DFT results

Formula; Space group; Theory; Result
Sc4NiTe; Pnma; r2SCAN; DOS(E_F) (with SOC) 0.89 per eV per atom
Ba2Pt4Ge3Sb; P-4m2; r2SCAN; DOS(E_F) (with SOC) 0.52 per eV per atom
TiAu5Zn4; Pmmm; r2SCAN; DOS(E_F) (with SOC) 0.35 per eV per atom
Sc6AuZn3; P21/m; r2SCAN; DOS(E_F) (with SOC) 0.64 per eV per atom
Ag2ZnBi; P4/mmm; r2SCAN; DOS(E_F) (with SOC) 0.33 per eV per atom
SrRh2InSn; P4/nmm; r2SCAN; DOS(E_F) (with SOC) 0.46 per eV per atom
Y2Pd3PtSi4; P-4m2; r2SCAN; DOS(E_F) (with SOC) 0.42 per eV per atom
Ca2InBi5; Cmmm; r²SCAN+rVV10; DOS(E_F) (with SOC) 0.59 per eV per atom
RaCd2Sb2; P-3m1; r²SCAN+rVV10; DOS(E_F) (with SOC) 0.005 per eV per atom
Ba2Ir2Ga; C2/c; r2SCAN; DOS(E_F) (with SOC) 0.47 per eV per atom
HfNi15; P4/mmm; r2SCAN; "DOS(E_F) (with SOC) 1.13 per eV per atom; cohesive energy per atom with spin-orbit coupling (SOC) 4.74 eV atom⁻¹"
Ca2Pd5Bi3; Cmc21; r2SCAN; DOS(E_F) (with SOC) 0.38 per eV per atom